WC predicts that hexagonal MgAuP (magnesium gold phosphide) (P-62m) (on the lattice of MgAgP) has a calculated VBM–CBM gap of 0.00 eV.
GW (G₀W₀@PBEsol) gives orthorhombic ordered Ge0.25Si0.75O2 (Pmmm) (-1.5% uniaxial strain along [001]) a calculated direct band gap of 6.842 eV.